Simulation summary

We ran transition-state theory on optB88-vdW//r²SCAN+rVV10 on H2O adsorbed on a full inhibitor layer of pyrrole (bound by pyrrole → C4H4N* + ½ H2; 4.7 per nm²) on bare W(110) (1.48 nm² cell) (remark: r2SCAN+rVV10 missed its lab check on layers' densities and losses) and found that its Arrhenius activation energy Ea,des for desorption of the intact molecule, T = 250 °C is 0.37 eV, its log10 of the molecular desorption rate constant in s⁻¹ at 150 °C is 10.7, its log10 of the molecular desorption rate constant in s⁻¹ at 250 °C is 11.6, its log10 of the molecular desorption rate constant in s⁻¹ at 350 °C is 12.2 and its log10 of the molecular desorption rate constant in s⁻¹ at 450 °C is 12.5.
When the reaction Mo(cht)(CO)3 → C10H7MoO3* + H* (by C-H scission, and then H2O leaves to the gas, taking the surface's OH with it; Mo(cht)(CO)3 = tricarbonyl(cycloheptatriene)molybdenum) on native cobalt oxide, modelled as wurtzite CoO(0001) with 5.7 bridging OH/nm² (1.40 nm² supercell) is calculated with rev-vdW-DF2//r²SCAN+rVV10 (remark: r2SCAN+rVV10 missed its lab check on barriers; a lower path may exist; this method nearly closes the oxide's gap), the transition-state energy relative to the separated reactants is 0.33 eV.
We ran transition-state theory on rev-vdW-DF2//r²SCAN+rVV10 on the reaction C2F3O2* + H2O → CF3COOH + OH* at a full inhibitor layer of CF3COOH (bound by CF3COOH → C2O2F3* + ½ H2; 6.1 per nm²) on clean Cu(111) (1.48 nm² supercell, gas pressure 10 Pa) (remark: r2SCAN+rVV10 missed its lab check on layers' densities and losses; includes a rearrangement of the surface) and found that its Arrhenius activation energy referenced to the adsorbed state at 250 °C is 0.69 eV and its log10(k/s⁻¹) from the adsorbed state at 250 °C is 6.5.
When the reaction Si(NCO)4 → Si(NCO)3* + NCO* at a full inhibitor layer of (dimethylamino)trimethylsilane (bound by SiMe3(NMe2) → SiC5H14N* + ½ H2; 1.9 per nm²), less one molecule per cell, on bare Ru(0001) (1.57 nm² cell, gas at 10 Pa) is calculated with transition-state theory on optB88-vdW//r²SCAN+rVV10 (remark: not checked against measurements; an unconfirmed saddle; with estimated vibrations), the Arrhenius activation energy referenced to the adsorbed state at 250 °C is 1.57 eV, the log10(k/s⁻¹) from the adsorbed state at 250 °C is -2.1, the log10 of the rate constant of the reverse reaction in s⁻¹ at 250 °C is 6.8 and the log10 of the forward turnover frequency in s⁻¹ at 250 °C, neglecting the reverse reaction is -2.1.
When tetrakis(dimethylamido)hafnium adsorbed on amorphous HfO2 with 6.7 × 10¹⁴ F atoms/cm² (1.19 nm² supercell, gas pressure 10 Pa) is calculated with transition-state theory on rev-vdW-DF2//r²SCAN+rVV10 (remark: not checked against measurements; one patch of a glass that a learned potential made; the slab has a lower form), the log10 of the fractional coverage of physisorbed or chemisorbed intact molecules in equilibrium with the gas at 250 °C, not counting reactions is 0.0.
When MoO2Cl2 adsorbed on a full inhibitor layer of (dimethylamino)dimethyl(octyl)silane (bound by SiMe2(nOct)(NMe2) + H* → SiC10H23* + C2H7N; 2.8 per nm²) on a-SiO2 slab with 4.1 surface OH per nm² (1.45 nm² supercell) is calculated with ωB97M-V//r²SCAN+rVV10 (remark: not checked against measurements; one patch of a glass that a learned potential made; the slab has a lower form), the molecular adsorption energy (negative if bound) is -0.73 eV.
We ran r²SCAN+rVV10 on tetrakis(dimethylamido)hafnium adsorbed on a full inhibitor layer of 3-hexyne (bound by hexyne + H* → C6H11*; 3.1 per nm²), less one molecule per cell, on TiN(111) terminated by a full O overlayer where the next N plane would sit, with one H per three O (1.62 nm² supercell) and found that its shortest H(molecule)–H(inhibitor) distance is 2.15 angstrom, its height of the precursor's Hf relative to the undisturbed layer's topmost non-H atom is 3.0 angstrom and its adsorbate net charge from Bader analysis is 0.02 e.
We ran rev-vdW-DF2//r²SCAN+rVV10 on the reaction butanal → C4H7O* + H* (by C-H scission, with the H going to the surface's N) on bare cubic-phase TaN(100) with a distortion (1.54 nm² supercell) (remark: not checked against measurements; its electronic state is in doubt; the ideal slab's distortion is peculiar to this cell) and found that its reaction energy from the separated reactants to the adsorbed products is -1.27 eV.
When the reaction N-H* + MoO2Br2 → N-MoO2Br* + HBr on (3 NH2 + 1 NH3) per 4 top Al atoms on AlN(0001) (1.00 nm² supercell) is calculated with HSE06-D3(BJ)//r²SCAN+rVV10 (remark: not checked against measurements; the polar slab has an unscreened field), the net reaction energy with reactants and products at infinite separation and the surface annealed is -0.52 eV.
We ran RPBE//r²SCAN+rVV10 on the reaction C6H17N2Si* → CH2* + C5H15N2Si* at a full inhibitor layer of bis(dimethylamino)dimethylsilane (bound by SiMe2(NMe2)2 → SiC6H17N2* + ½ H2; 1.2 per nm²) on clean Pt(111) (1.67 nm² supercell) (remark: r2SCAN+rVV10 missed its lab check on layers' densities and losses) and found that its activation energy (E_act) is 1.29 eV.
When tricarbonyl(trimethylenemethane)ruthenium adsorbed on a full inhibitor layer of (dimethylamino)trimethylsilane (bound by SiMe3(NMe2) + H* → SiC3H9* + C2H7N; 3.3 per nm²) on Si0.5Ge0.5(100):OH,H with OH on Si and H on Ge in each dimer, alternating sides along the row (1.22 nm² supercell) is calculated with r²SCAN+rVV10 (remark: not checked against measurements; one random arrangement of the alloy), the molecular adsorption energy (negative if bound) is -0.48 eV.
We ran transition-state theory on optB88-vdW//r²SCAN+rVV10 on the reaction Ta(NtBu)(NMe2)3 → C10H26N4Ta* + H* (by C-H scission; Ta(NtBu)(NMe2)3 = (tert-butylimido)tris(dimethylamido)tantalum) at a full inhibitor layer of butanethiol (bound by BuSH → C4H9S* + ½ H2; 5.9 per nm²), less one molecule per cell, on bare Mo(110) (1.54 nm² cell, gas at 10 Pa) (remark: not checked against measurements; from a constrained structure, not a true saddle; with estimated vibrations) and found that its log10 of the reactive sticking probability at 250 °C is -37.1.
We ran transition-state theory on ωB97M-V//r²SCAN+rVV10 on the reaction [C2H5S2]* + Ru(tmm)(CO)3 → [C2H5S2]Ru(tmm)(CO)2* + CO (Ru(tmm)(CO)3 = tricarbonyl(trimethylenemethane)ruthenium) at a full inhibitor layer of 1,2-ethanedithiol (bound by ethanedithiol + NH2* → C2H5S2* + NH3; 3.4 per nm²), less one molecule per cell, on a-Si3N4 with 4.3 NH2/nm² and 4.3 NH/nm² (1.16 nm² supercell, gas pressure 10 Pa) (remark: not checked against measurements; an unconfirmed saddle; its edge-sharing tetrahedra may be unusually reactive; one patch of a glass that a learned potential made; the reference layer relaxed to a lower form; the slab has a lower form; with estimated vibrations) and found that its log10 of the rate constant of the reverse reaction in s⁻¹ at 250 °C is 3.0 and its log10 of the reactive sticking probability at 250 °C is -15.1.
When the reaction HfCl4 → HfCl3* + Cl* at a full inhibitor layer of (dimethylamino)trimethylsilane (bound by SiMe3(NMe2) → SiC5H14N* + ½ H2; 2.0 per nm²) on clean Rh(111) (0.99 nm² supercell) is calculated with optB88-vdW//r²SCAN+rVV10 (remark: not checked against measurements; its electronic state is in doubt; r2SCAN+rVV10's magnetism here may be an artefact; the inhibitors move aside, over an unknown barrier), the reaction energy from the separated reactants to the adsorbed products is -1.07 eV.
When the reaction Hf(MeCp)2Me(OMe) → Hf(MeCp)2(OMe)* + Me* (Hf(MeCp)2Me(OMe) = methoxo(methyl)bis(methylcyclopentadienyl)hafnium) on clean C54-TiSi2(001) surface (1.57 nm² supercell) is calculated with rev-vdW-DF2//r²SCAN+rVV10 (remark: not checked against measurements; its electronic state is in doubt; other bonds change too; the slab has a lower form), the reaction energy from the separated reactants to the adsorbed products is -2.52 eV.
We ran transition-state theory on optB88-vdW//r²SCAN+rVV10 (no better than guessing on published processes) on the initial uptake of MoCl5 with no inhibitor on bare Mo(110) versus β-Si3N4(0001) with 6.0 Cl and 6.0 NH per nm² (precursor supplied at 10 Pa) (remark: r2SCAN+rVV10 missed its lab check on sticking probabilities; first steps on ideal surfaces, not a film's selectivity; the limits are for a further step that takes 1 s or no time; this approach missed its lab check on selectivity; uptake on Mo(110) may be too high) and found that its lower limit of log10 of the uptake rate on Mo(110) over that on chlorinated Si3N4 (550 °C) is 12.7 and its upper limit of log10 of the uptake rate on Mo(110) over that on chlorinated Si3N4 (550 °C) is 14.3.